DFT results

DFT (PBE) gives CrAg3ClO4 in P4/nmm a computed minimum vertical gap between the valence and conduction bands of 1.56 eV.
DFT (r2SCAN) gives CuPt3NiCo in P-6 a maximum on-site magnetic moment of 2.21 μ_B and an abs(P(EF)) of 52 %.
r²SCAN+rVV10 predicts that CrCsTe in P4/nmm has a calculated density of 5.20 g/cm3, an energy relative to the most stable decomposition products of 147 meV/atom and a cohesive energy (E_coh) of 2.97 eV/atom.
r²SCAN+rVV10 gives Ag2Sr4C6Se5 in P-1 a bulk modulus of 68 GPa.
hybrid DFT (HSE06) predicts that InCd2LiS4 in Cm has an enthalpy of formation of -0.90 eV/atom.
DFT (r2SCAN) gives NiMnAs in P4/nmm a cell volume per atom of 13.9 Å^3/atom.
r²SCAN+rVV10 predicts that In2CrBr4 in Cmce has a net magnetic moment μ of 0.57 μ_B/atom.
vdW-DF3-opt2 predicts that NbOBr2 in C2 has a computed VBM–CBM gap of 0.74 eV.
HSEsol gives LaSeBr in R-3m a computed minimum vertical gap between the valence and conduction bands of 3.70 eV, a calculated density of 4.90 g/cm3 and an energy relative to the most stable decomposition products of 90 meV/atom.
DFT (PBE) gives OsPrSi3 in I4mm a cell volume per atom of 18.2 Å^3/atom.
DFT (r2SCAN) predicts that RbInH2 in Pnma has a net magnetic moment μ of 0.00 μ_B/atom.
r²SCAN+rVV10 gives Ba3P14 in Pm a computed VBM–CBM gap of 0.95 eV.
DFT (r2SCAN) gives TlYI4 in P-62m a cell volume per atom of 43.4 Å^3/atom.
DFT (r2SCAN) predicts that Mo3RbO8 in P-3m1 has a cell volume per atom of 18.1 Å^3/atom.
r²SCAN+U gives Ce3Na4Cs5F18 in P1 (remark: the magnetic order is undecided) a maximum on-site magnetic moment of 0.93 μ_B, a Js of 0.06 T and a FM stabilisation energy against the most favourable competing order of 0.0 meV per magnetic atom.
r²SCAN+rVV10 predicts that AlInTe2 in I4cm has a net magnetic moment μ of 0.00 μ_B/atom.